DFT-r2SCAN gives AlAu3Na4 in I4/mcm, tetragonal a mean screening shift of the Al 2p3/2 core level of 0.06 eV.